First-principles data

According to r2SCAN meta-GGA, Sn2MgBeSb4 (I-42m) has a formation enthalpy of -0.1 eV per atom.